Compound & Symmetry & Theory & Bulk modulus [GPa] \\
\hline
CaYAu$_{2}$Ge$_{2}$ & #164 & DFT-r2SCAN & 69 \\
InGaSb & #194 & SevenNet-l3i5 (machine-learned potential) & 41 \\
AgCuAl$_{2}$ & #67 & PET-MAD-S 1.6 (machine-learned potential) & 100 \\
CaRh$_{2}$Zn$_{2}$B & #123 & DFT-HSE06 & 119 \\
NaAlS$_{2}$ & #115 & GAM & 45 \\
Ta6C3N & R3 & MACE-MPA-0 (machine-learned potential) & 304 \\
Ca$_{2}$AgAuP$_{2}$ & #12 & PET-MAD-S 1.6 (machine-learned potential) & 68 \\
LuAlTa$_{2}$O$_{8}$ & #44 & MACE-MPA-0 (machine-learned potential) & 195 \\